At the r2SCAN+U+rVV10 level, NaCaMnCl₅ (C2/c, monoclinic) shows a net magnetization of 0.00 μ_B/atom.

According to r2SCAN+U+rVV10, Na2Mn3Br6Cl2 (R-3m) has a net magnetization of 0.00 μ_B/atom.

According to r2SCAN+rVV10, Na$_2$Pb$_3$NpS$_6$ (C2/m) has a net magnetization of 0.00 μ_B/atom.

At the r²SCAN level, Li$_3$Bi$_2$NpSe$_6$ (C2/m) shows a net magnetization of 0.00 μ_B/atom.

At the r2SCAN+rVV10 level, C$_{10}$H$_{14}$N$_8$NiO$_2$ (C2/m) shows a net magnetization of 0.06 μ_B/atom.

At the r2SCAN+U+rVV10 level, Rb2MoBr6 (Fm-3m) shows a net magnetization of 0.22 μ_B/atom.

At the r²SCAN level, Zr$_6$IrZn$_3$ (P2$_1$/m) shows a net magnetization of 0.00 μ_B/atom.

At the r2SCAN+rVV10 level, K$_3$Ce$_2$InS$_6$ (C2/m) shows a net magnetization of 0.00 μ_B/atom.

According to r²SCAN, La$_2$Fe$_2$O$_5$S$_2$ (C2/m) has a net magnetization of 0.00 μ_B/atom.

According to r²SCAN, Zr$_2$TiPtN (P4/mmm) has a net magnetization of 0.15 μ_B/atom.

At the r²SCAN level, Cu$_2$WO$_5$ (C2/m) shows a net magnetization of 0.00 μ_B/atom.

According to r2SCAN+U+rVV10, NaMnSn₂Cl₈ (P2/m, monoclinic) has a net magnetization of 0.00 μ_B/atom.